N on O's site near the interface of SiO2 on the polar faces of Al0.25Ga0.75N, 5.6 Å into the amorphous SiO2 from interface 1, the metal face, (0001), of Al0.25Ga0.75N against SiO2, at a site bonded to 2 Si | HISS (remark: one site in one model; shallow levels aren't counted) | q(E_F = E_VBM), Al0.25Ga0.75N: 1 e | stable charge state at the CBM of Al0.25Ga0.75N: -1 e